Relaxed structures from a DFT study of a neutral Sb atom on As's site in clean AlAs(110)

They can include metastable forms and reference structures, such as a clean host or a free molecule. Learned potentials proposed many of the starting structures, and made any amorphous part.

A slab (Al54As53H12Sb), relaxed in r2SCAN+rVV10 with the first 24 atoms held:
120
Lattice="12.0183 0 0 0 11.331 0 0 0 30" pbc="T T F"
H 0 0.912 6
H 4.006 0.912 6
H 8.012 0.912 6
H 2.003 3.366 6.041
H 6.009 3.366 6.041
H 10.015 3.366 6.041
H 0 6.578 6
H 4.006 6.578 6
H 8.012 6.578 6
H 2.003 9.031 6.041
H 6.009 9.031 6.041
H 10.015 9.031 6.041
Al 0 0 7.29
Al 4.006 0 7.29
Al 8.012 0 7.29
As 2.003 4.249 7.29
As 6.009 4.249 7.29
As 10.015 4.249 7.29
Al 0 5.665 7.29
Al 4.006 5.665 7.29
Al 8.012 5.665 7.29
As 2.003 9.915 7.29
As 6.009 9.915 7.29
As 10.015 9.915 7.29
As 0 1.341 9.324
As 4.006 1.341 9.324
As 8.012 1.341 9.324
Al 2.003 2.754 9.258
Al 6.009 2.754 9.257
Al 10.015 2.754 9.257
As 0 7.006 9.325
As 4.006 7.006 9.325
As 8.012 7.006 9.324
Al 2.003 8.419 9.257
Al 6.009 8.419 9.257
Al 10.016 8.419 9.257
As 2.003 4.168 11.276
As 6.009 4.168 11.273
As 10.015 4.168 11.273
Al 0 5.584 11.31
Al 4.006 5.584 11.31
Al 8.012 5.584 11.308
As 2.003 9.834 11.274
As 6.009 9.834 11.273
As 10.016 9.834 11.273
Al 0 11.249 11.309
Al 4.006 11.249 11.309
Al 8.012 11.249 11.308
As 0.001 1.339 13.302
As 4.006 1.339 13.302
As 8.012 1.339 13.301
Al 2.003 2.755 13.291
Al 6.009 2.754 13.285
Al 10.016 2.754 13.285
As 0 7.005 13.303
As 4.006 7.005 13.303
As 8.012 7.005 13.3
Al 2.003 8.421 13.287
Al 6.009 8.421 13.285
Al 10.016 8.421 13.285
As 2.003 4.168 15.304
As 6.008 4.169 15.295
As 10.016 4.169 15.295
Al 0.001 5.585 15.299
Al 4.005 5.585 15.299
Al 8.012 5.583 15.294
As 2.003 9.833 15.299
As 6.008 9.835 15.295
As 10.017 9.835 15.295
Al 0.001 11.252 15.299
Al 4.005 11.252 15.299
Al 8.012 11.25 15.296
As 0.002 1.344 17.293
As 4.004 1.344 17.293
As 8.012 1.346 17.287
Al 2.003 2.763 17.324
Al 6.008 2.761 17.31
Al 10.016 2.761 17.31
As 0.001 7.005 17.295
As 4.005 7.005 17.295
As 8.012 7.008 17.285
Al 2.003 8.424 17.315
Al 6.009 8.423 17.307
Al 10.016 8.423 17.307
As 6.011 4.158 19.329
As 10.013 4.158 19.329
Al 4.008 5.587 19.289
Al 8.012 5.591 19.276
Al 12.016 5.587 19.289
As 2.003 9.819 19.336
As 6.012 9.825 19.32
As 10.013 9.825 19.32
Al -0.001 11.251 19.28
Al 4.007 11.251 19.28
Al 8.012 11.257 19.275
As 2.003 4.159 19.353
As 4.014 1.356 21.288
As 8.012 1.357 21.287
As 12.01 1.356 21.288
As 4.014 7.032 21.291
As 8.012 7.035 21.28
As 12.011 7.032 21.291
Al 2.003 2.765 21.415
Al 6.014 2.787 21.401
Al 10.01 2.787 21.401
Al 2.003 8.448 21.414
Al 6.011 8.46 21.392
Al 10.013 8.46 21.393
Al 8.012 5.183 22.828
Al 4.09 5.233 22.905
Al 11.935 5.233 22.905
Al 4.008 10.844 22.852
Al 8.012 10.844 22.85
Al 12.017 10.844 22.852
As 6.05 4.008 23.536
As 9.975 4.008 23.536
As 2.003 9.686 23.54
As 6.011 9.678 23.531
As 10.014 9.678 23.531
Sb 2.003 3.966 23.821

A slab (Al54As53H12Sb), relaxed in r2SCAN+rVV10 with the first 24 atoms held:
120
Lattice="12.0183 0 0 0 11.331 0 0 0 30" pbc="T T F"
H 0 0.912 6
H 4.006 0.912 6
H 8.012 0.912 6
H 2.003 3.366 6.041
H 6.009 3.366 6.041
H 10.015 3.366 6.041
H 0 6.578 6
H 4.006 6.578 6
H 8.012 6.578 6
H 2.003 9.031 6.041
H 6.009 9.031 6.041
H 10.015 9.031 6.041
Al 0 0 7.29
Al 4.006 0 7.29
Al 8.012 0 7.29
As 2.003 4.249 7.29
As 6.009 4.249 7.29
As 10.015 4.249 7.29
Al 0 5.665 7.29
Al 4.006 5.665 7.29
Al 8.012 5.665 7.29
As 2.003 9.915 7.29
As 6.009 9.915 7.29
As 10.015 9.915 7.29
As 0 1.341 9.323
As 4.006 1.34 9.324
As 8.012 1.341 9.323
Al 2.003 2.753 9.257
Al 6.009 2.754 9.257
Al 10.015 2.754 9.257
As 0 7.006 9.325
As 4.006 7.007 9.323
As 8.012 7.006 9.325
Al 2.003 8.42 9.258
Al 6.009 8.42 9.258
Al 10.015 8.419 9.257
As 2.004 4.168 11.274
As 6.009 4.168 11.274
As 10.015 4.169 11.273
Al 0.001 5.584 11.31
Al 4.006 5.584 11.306
Al 8.011 5.584 11.31
As 2.003 9.835 11.275
As 6.009 9.835 11.275
As 10.015 9.833 11.274
Al 0 11.249 11.307
Al 8.013 11.249 11.307
Al 4.006 11.25 11.31
As 0 1.339 13.299
As 4.006 1.339 13.304
As 8.013 1.339 13.299
Al 2.003 2.755 13.287
Al 6.009 2.755 13.288
Al 10.015 2.756 13.286
As 0.003 7.005 13.303
As 4.006 7.006 13.297
As 8.01 7.005 13.303
Al 2.004 8.423 13.29
Al 6.008 8.423 13.29
Al 10.015 8.417 13.285
As 2.004 4.168 15.299
As 6.008 4.168 15.299
As 10.015 4.179 15.291
Al 0.004 5.588 15.301
Al 4.006 5.588 15.291
Al 8.009 5.588 15.301
As 2.003 9.833 15.305
As 6.009 9.833 15.305
As 10.015 9.827 15.295
Al 8.016 11.246 15.291
Al 12.015 11.246 15.291
Al 4.006 11.25 15.301
As 4.006 1.343 17.294
As 8.027 1.345 17.276
As 12.003 1.345 17.276
Al 1.992 2.748 17.307
Al 6.02 2.748 17.308
Al 10.015 2.778 17.306
As 0.001 7.01 17.298
As 4.006 7.007 17.287
As 8.011 7.01 17.298
Al 2.002 8.425 17.324
Al 6.01 8.425 17.324
Al 10.015 8.424 17.316
Al 4.006 5.524 19.232
As 1.984 4.138 19.327
As 6.028 4.139 19.327
As 10.015 4.179 19.328
Al 0.004 5.604 19.297
Al 8.008 5.604 19.297
As 1.987 9.844 19.334
As 6.025 9.844 19.334
As 10.015 9.809 19.341
Al 4.006 11.255 19.287
Al 8.029 11.261 19.265
Al 12.001 11.261 19.265
As 4.006 1.363 21.288
As 8.029 1.367 21.267
As 12.002 1.367 21.267
As 8.027 7.023 21.329
As 12.004 7.023 21.329
Al 1.992 2.767 21.401
Al 6.02 2.767 21.401
Al 10.015 2.804 21.391
Sb 4.006 7.02 21.407
Al 10.015 8.45 21.432
Al 1.896 8.556 21.456
Al 6.117 8.556 21.456
Al 0.007 5.163 22.885
Al 8.005 5.163 22.885
Al 4.006 10.878 22.882
Al 8.032 10.909 22.886
Al 11.998 10.909 22.886
Al 4.006 5.005 23.034
As 10.015 4 23.54
As 1.943 3.895 23.591
As 6.069 3.895 23.591
As 10.015 9.706 23.551
As 1.975 9.769 23.596
As 6.037 9.77 23.596

A slab (Al54As53H12Sb), relaxed in r2SCAN+rVV10 with the first 24 atoms held:
120
Lattice="12.0183 0 0 0 11.331 0 0 0 30" pbc="T T F"
H 0 0.912 6
H 4.006 0.912 6
H 8.012 0.912 6
H 2.003 3.366 6.041
H 6.009 3.366 6.041
H 10.015 3.366 6.041
H 0 6.578 6
H 4.006 6.578 6
H 8.012 6.578 6
H 2.003 9.031 6.041
H 6.009 9.031 6.041
H 10.015 9.031 6.041
Al 0 0 7.29
Al 4.006 0 7.29
Al 8.012 0 7.29
As 2.003 4.249 7.29
As 6.009 4.249 7.29
As 10.015 4.249 7.29
Al 0 5.665 7.29
Al 4.006 5.665 7.29
Al 8.012 5.665 7.29
As 2.003 9.915 7.29
As 6.009 9.915 7.29
As 10.015 9.915 7.29
As 0 1.339 9.325
As 4.006 1.339 9.325
As 8.012 1.34 9.325
Al 2.003 2.751 9.252
Al 6.008 2.753 9.257
Al 10.016 2.753 9.257
As 0 7.008 9.324
As 4.006 7.008 9.324
As 8.012 7.005 9.325
Al 2.003 8.421 9.259
Al 6.01 8.42 9.257
Al 10.014 8.42 9.257
As 2.003 4.171 11.26
As 6.007 4.168 11.273
As 10.018 4.168 11.273
Al 0 5.586 11.309
Al 4.006 5.586 11.309
Al 8.012 5.579 11.308
As 2.003 9.833 11.277
As 6.01 9.833 11.275
As 10.014 9.833 11.275
Al -0.001 11.249 11.311
Al 4.007 11.249 11.311
Al 8.012 11.251 11.311
As 0 1.339 13.305
As 4.006 1.339 13.305
As 8.012 1.35 13.3
Al 2.003 2.757 13.267
Al 6.006 2.76 13.289
Al 10.018 2.76 13.289
As -0.001 7.003 13.306
As 4.007 7.003 13.306
As 8.012 6.995 13.302
Al 2.003 8.418 13.291
Al 6.014 8.414 13.284
Al 10.01 8.414 13.284
As 2.003 4.172 15.271
As 6.01 4.17 15.304
As 10.014 4.171 15.304
Al 4.01 5.588 15.307
Al 8.012 5.591 15.309
Al 12.015 5.588 15.307
As 2.003 9.833 15.3
As 6.025 9.835 15.287
As 9.999 9.835 15.287
Al 4.018 11.234 15.292
Al 12.006 11.234 15.292
Al 8.012 11.267 15.296
Al 2.003 2.68 17.215
As 4.028 1.312 17.289
As 8.012 1.345 17.303
As 11.996 1.312 17.289
Al 6.009 2.763 17.319
Al 10.016 2.763 17.319
As 4.023 7.04 17.286
As 8.012 7.016 17.306
As 12.001 7.04 17.286
Al 2.003 8.435 17.325
Al 6.021 8.451 17.315
Al 10.003 8.451 17.315
As 6.032 4.153 19.347
As 9.992 4.153 19.347
Al 8.012 5.59 19.296
Al 4.114 5.675 19.306
Al 11.91 5.675 19.306
As 2.003 9.827 19.35
Al 0.004 11.259 19.311
Al 4.002 11.259 19.311
Al 8.012 11.263 19.301
Sb 2.003 4.141 19.378
As 6.01 9.831 19.355
As 10.014 9.831 19.355
As 8.012 1.363 21.316
As 8.012 7.03 21.306
As 4.025 7.057 21.341
As 11.999 7.057 21.341
As 4.022 1.33 21.354
As 12.003 1.33 21.354
Al 6.008 2.786 21.428
Al 10.016 2.786 21.428
Al 2.003 8.458 21.423
Al 6.026 8.472 21.444
Al 9.998 8.472 21.444
Al 2.003 2.706 21.595
Al 0.006 5.184 22.879
Al 4 5.184 22.879
Al 8.012 5.185 22.867
Al 4.027 10.811 22.905
Al 11.998 10.811 22.905
Al 8.012 10.862 22.898
As 6.009 4.023 23.552
As 10.016 4.023 23.552
As 2.003 9.666 23.567
As 6.035 9.67 23.593
As 9.99 9.67 23.593
As 2.003 4.055 23.654

A slab (Al54As53H12Sb), relaxed in r2SCAN+rVV10 with the first 24 atoms held:
120
Lattice="12.0183 0 0 0 11.331 0 0 0 30" pbc="T T F"
H 0 0.912 6
H 4.006 0.912 6
H 8.012 0.912 6
H 2.003 3.366 6.041
H 6.009 3.366 6.041
H 10.015 3.366 6.041
H 0 6.578 6
H 4.006 6.578 6
H 8.012 6.578 6
H 2.003 9.031 6.041
H 6.009 9.031 6.041
H 10.015 9.031 6.041
Al 0 0 7.29
Al 4.006 0 7.29
Al 8.012 0 7.29
As 2.003 4.249 7.29
As 6.009 4.249 7.29
As 10.015 4.249 7.29
Al 0 5.665 7.29
Al 4.006 5.665 7.29
Al 8.012 5.665 7.29
As 2.003 9.915 7.29
As 6.009 9.915 7.29
As 10.015 9.915 7.29
As -0.001 1.339 9.325
As 4.006 1.339 9.327
As 8.013 1.339 9.325
Al 2.002 2.753 9.258
Al 6.01 2.753 9.258
Al 10.015 2.755 9.259
As 0.002 7.006 9.324
As 4.006 7.01 9.315
As 8.01 7.006 9.324
Al 2.002 8.422 9.258
Al 6.01 8.422 9.258
Al 10.015 8.416 9.256
As 2.003 4.168 11.275
As 6.009 4.168 11.275
As 10.015 4.179 11.271
Al 0.003 5.588 11.312
Al 4.006 5.586 11.291
Al 8.01 5.588 11.312
As 2.002 9.833 11.279
As 6.01 9.833 11.279
As 10.015 9.824 11.275
Al 4.006 11.248 11.313
Al 8.018 11.244 11.307
Al 12.013 11.244 11.307
As 4.006 1.338 13.307
As 8.03 1.341 13.293
As 12.001 1.341 13.293
Al 1.99 2.738 13.279
Al 6.022 2.738 13.279
Al 10.015 2.773 13.286
As -0.001 7.006 13.311
As 4.006 7.007 13.276
As 8.013 7.006 13.311
Al 1.999 8.423 13.296
Al 6.013 8.423 13.296
Al 10.015 8.425 13.299
Al 4.006 5.502 15.201
As 1.981 4.136 15.292
As 6.032 4.136 15.292
As 10.015 4.173 15.31
Al 0.001 5.59 15.308
Al 8.011 5.59 15.308
As 10.015 9.839 15.312
As 1.984 9.868 15.29
As 6.028 9.868 15.29
Al 4.006 11.261 15.313
Al 8.027 11.276 15.301
Al 12.004 11.276 15.301
As 4.006 1.346 17.315
As 8.017 1.348 17.316
As 12.013 1.348 17.316
Al 2.002 2.76 17.335
Al 6.01 2.76 17.335
Al 10.015 2.772 17.333
Sb 4.006 7.005 17.324
As 8.035 7.006 17.312
As 11.996 7.006 17.312
Al 10.015 8.429 17.332
Al 1.893 8.518 17.335
Al 6.119 8.518 17.335
Al 0.002 5.592 19.312
Al 8.011 5.592 19.312
Al 4.006 11.266 19.314
Al 8.028 11.281 19.328
Al 12.003 11.281 19.328
As 1.979 4.123 19.385
As 6.033 4.123 19.385
As 10.015 4.162 19.361
Al 4.006 5.504 19.443
As 10.015 9.828 19.355
As 1.984 9.859 19.381
As 6.028 9.86 19.381
As 4.006 1.362 21.334
As 0.001 7.029 21.319
As 8.011 7.029 21.319
As 8.032 1.36 21.352
As 11.999 1.359 21.352
Al 10.015 2.804 21.448
As 4.006 7.029 21.388
Al 1.999 8.455 21.437
Al 6.013 8.455 21.437
Al 10.015 8.451 21.427
Al 1.988 2.766 21.459
Al 6.024 2.766 21.458
Al 0.003 5.189 22.89
Al 4.006 5.178 22.932
Al 8.01 5.189 22.89
Al 4.006 10.841 22.89
Al 8.022 10.832 22.896
Al 12.009 10.832 22.896
As 1.994 4.012 23.581
As 6.018 4.012 23.581
As 10.015 4.038 23.577
As 2.002 9.68 23.572
As 6.011 9.68 23.572
As 10.015 9.653 23.575

A slab (Al54As53H12Sb), relaxed in r2SCAN+rVV10 with the first 24 atoms held:
120
Lattice="12.0183 0 0 0 11.331 0 0 0 30" pbc="T T F"
H 0 0.912 6
H 4.006 0.912 6
H 8.012 0.912 6
H 2.003 3.366 6.041
H 6.009 3.366 6.041
H 10.015 3.366 6.041
H 0 6.578 6
H 4.006 6.578 6
H 8.012 6.578 6
H 2.003 9.031 6.041
H 6.009 9.031 6.041
H 10.015 9.031 6.041
Al 0 0 7.29
Al 4.006 0 7.29
Al 8.012 0 7.29
As 2.003 4.249 7.29
As 6.009 4.249 7.29
As 10.015 4.249 7.29
Al 0 5.665 7.29
Al 4.006 5.665 7.29
Al 8.012 5.665 7.29
As 2.003 9.915 7.29
As 6.009 9.915 7.29
As 10.015 9.915 7.29
Al 1.991 2.74 9.25
Al 6.021 2.74 9.25
As 4.006 1.34 9.326
As 8.028 1.343 9.318
As 12.003 1.343 9.318
Al 10.015 2.768 9.261
As 4.006 7.012 9.308
As 8.014 7.006 9.329
As 12.016 7.006 9.329
Al 1.997 8.423 9.264
Al 6.015 8.423 9.264
Al 10.015 8.426 9.265
Al 4.006 5.503 11.218
As 1.98 4.138 11.269
As 6.032 4.138 11.269
As 10.015 4.174 11.288
Al 0.001 5.59 11.319
Al 8.011 5.59 11.319
As 10.015 9.836 11.289
As 1.984 9.868 11.266
As 6.028 9.868 11.266
Al 4.006 11.259 11.321
Al 8.027 11.273 11.313
Al 12.004 11.273 11.313
As 4.006 1.34 13.323
As 8.018 1.344 13.326
As 12.013 1.344 13.325
Al 2.002 2.754 13.309
Al 6.01 2.754 13.309
Al 10.015 2.767 13.309
Sb 4.006 7.004 13.336
As 8.035 7.002 13.324
As 11.996 7.002 13.324
Al 10.015 8.424 13.309
Al 1.893 8.513 13.309
Al 6.119 8.513 13.309
As 1.981 4.135 15.348
As 6.032 4.135 15.348
As 10.015 4.173 15.328
Al 0.001 5.59 15.331
Al 8.011 5.59 15.331
As 10.015 9.839 15.325
As 1.983 9.869 15.349
As 6.029 9.869 15.349
Al 4.006 11.261 15.327
Al 8.028 11.277 15.343
Al 12.003 11.277 15.343
Al 4.006 5.501 15.454
As 4.006 1.342 17.332
As 8.03 1.345 17.349
As 12.001 1.345 17.349
As 0 7.01 17.327
As 8.013 7.01 17.327
Al 1.999 8.428 17.348
Al 6.013 8.428 17.348
Al 10.015 8.429 17.342
Al 1.99 2.743 17.366
Al 6.022 2.743 17.366
Al 10.015 2.779 17.357
As 4.006 7.011 17.376
Al 0.003 5.595 19.324
Al 8.009 5.595 19.324
Al 8.018 11.247 19.33
Al 12.013 11.247 19.33
Al 4.006 11.251 19.322
As 2.003 4.159 19.376
As 6.009 4.159 19.376
As 10.015 4.171 19.376
Al 4.006 5.593 19.36
As 2.002 9.82 19.373
As 6.01 9.82 19.373
As 10.015 9.81 19.374
As 4.006 1.361 21.33
As 8.015 1.36 21.335
As 12.016 1.36 21.335
As 0.003 7.025 21.339
As 8.009 7.025 21.339
Al 2.001 2.783 21.445
Al 6.011 2.783 21.445
Al 10.015 2.787 21.442
As 4.006 7.027 21.369
Al 10.015 8.444 21.448
Al 2.003 8.453 21.45
Al 6.009 8.453 21.45
Al 0.002 5.175 22.896
Al 4.006 5.171 22.914
Al 8.011 5.175 22.896
Al 4.006 10.848 22.895
Al 8.014 10.846 22.897
Al 12.016 10.846 22.897
As 2 4.005 23.581
As 6.013 4.005 23.581
As 10.015 4.013 23.576
As 2.003 9.687 23.579
As 6.01 9.687 23.579
As 10.015 9.679 23.577
